Calculated properties

formula & symmetry & case & method & remark & result \\
\hline
Mo/N-terminated β-Mo₂N(001) with adsorbed CHCHCHCC & - & - & rev-vdW-DF2 & this method missed its lab check & reaction energy of formation from gaseous CH₄ and gaseous H₂ 4.52 eV \\
hexagonal vanadium nitride & P-6m2, No. 187 & neutral N vacancy (Vac(N)) & optB86b-vdW on r2SCAN geometries & not checked against measurements & formation energy referenced to N₂ 3.90 eV \\
N_O in amorphous In-Ga-Zn-O (In:Ga:Zn = 4:2:3) & - & O site, d(In–O) = 2.05, 2.10, 2.11 Å in the defect-free cell, EF = E_CBM, chemical potentials from ½N₂ and ½O₂ & HSE06 & a learned potential made the glass; not checked against measurements, and a related check on crystals missed; one site in one model & defect formation energy E^f[X^q] for q = +1 5.59 eV; defect formation energy E^f[X^q] for q = -1 4.34 eV \\
TaH₂ on N-terminated ε-TaN(10-11) & - & - & rev-vdW-DF2 & this method missed its lab check & formation energy referenced to solid tantalum and H₂ gas -0.51 eV \\
CH₃CH₂CHC(ads) on NbSi₂(10-12) with Si termination & - & - & optB88-vdW//rev-vdW-DF2 & the same calculation in rev-vdW-DF2 missed its lab check & reaction energy of formation from gaseous CH₄ and gaseous H₂ 2.80 eV \\
CH₃O on Mo(110) with 6.2 preadsorbed Br atoms per nm² & - & cell cross-section 1.12 nm^2 & r2SCAN+rVV10//rev-vdW-DF2 & the same calculation in rev-vdW-DF2 missed its lab check on clean surfaces & formation energy w.r.t. CH₄(g) + H₂O(g) + H₂(g) -0.36 eV; shift in adsorption energy vs. the clean surface (positive if weaker) 0.21 eV \\
Co(CH2CHCH2) adsorbed on Co(0001) & - & - & rev-vdW-DF2 & this method missed its lab check & formation energy w.r.t. Co(s) + CH₄(g) + H₂(g) 3.12 eV \\
Ru(cyclo[CCHCHCHCHCH])(chd) adsorbed on Ru(0001) precovered with 3.8 CO per nm² & - & 1.59 nm² cell, chd: 1,3-cyclohexadiene & optB88-vdW//rev-vdW-DF2 & the same calculation in rev-vdW-DF2 missed its lab check on clean surfaces & formation energy w.r.t. Ru(s) + CH₄(g) + H₂(g) 10.04 eV; shift in adsorption energy vs. the clean surface (positive if weaker) -0.17 eV \\
Ti(cyclo[CCHCHCHCH])(N(CH3)2)3 adsorbed on Al-terminated γ-TiAl(110) & - & - & rev-vdW-DF2 & this method missed its lab check & formation energy relative to Ti(s), CH₄(g), NH₃(g) and H₂(g) 8.44 eV \\
N_O in amorphous In-Ga-Zn-O (In:Ga:Zn = 2:3:1) & - & nearest neighbors of the original O atom: Ga (1.91 Å), Zn (1.95 Å), Zn (1.98 Å), In (2.20 Å), EF = EC, vs. ½N₂ and ½O₂ & HSE06 & a learned potential made the glass; not checked against measurements, and a related check on crystals missed; a single hole may be bound too weakly; one site in one model & defect formation energy E^f[X^q] for q = 0 4.77 eV \\
Cl on O's site in amorphous In-Ga oxide (In:Ga = 2:1) & - & at an O site originally bonded to Ga at 1.85 Å, Ga at 1.87 Å, In at 2.30 Å, Fermi level at the conduction band minimum, against ½Cl2 and ½O2 & HSE06 (relaxed in HSE06) & a learned potential made the glass; not checked against measurements; one site in one model; may include the glass's own relaxation; the glass itself moved as HSE06 relaxed it & defect formation energy E^f[X^q] for q = +1 1.54 eV \\
acetylacetonate species Ir(C₂H₄)(acac) adsorbed on the (111) face of iridium & - & acac: acetylacetonate & r2SCAN+rVV10//rev-vdW-DF2 & the same calculation in rev-vdW-DF2 missed its lab check & formation energy relative to Ir(s), CH₄(g), H₂O(g) and H₂(g) 6.72 eV \\
tetragonal TiTaN₂ & I4₁/amd, No. 141 & neutral N vacancy (V(N)), atomically ordered alloy & r²SCAN & not checked against measurements & formation energy referenced to N₂ 1.84 eV \\
molecular N₂ at an interstitial site in a-In-Zn-O (In:Zn atomic ratio 1:5) & - & next to a void, where at charge 0 it settles as molecular N₂, one N forming a 2.48 Å bond to Zn and the other lacking metal bonds, Fermi level at the bottom of the conduction band, N₂ gas as the reference state & HSE06 & a learned potential made the glass; not checked against measurements; without dispersion; one site in one model & defect formation energy E^f[X^q] for q = 0 2.29 eV \\
MoO(OH)(ads) on Mo₃Si(110) with Si termination & - & - & rev-vdW-DF2 & this method missed its lab check & formation energy w.r.t. Mo(s) + H₂O(g) + H₂(g) -1.36 eV \\
Ti(CH₃)₂ on N/Ti-terminated TiN(100) & - & - & optB88-vdW//rev-vdW-DF2 & the same calculation in rev-vdW-DF2 missed its lab check & formation energy w.r.t. Ti(s) + CH₄(g) + H₂(g) 0.90 eV \\